{"compound": "Bi2AuAgCaBa", "space_group": "C2/m", "method": "PBEsol", "mean distance from Au to its 3 nearest neighbours [Å]": 2.831, "mean distance from Ag to its 3 nearest neighbours [Å]": 2.845}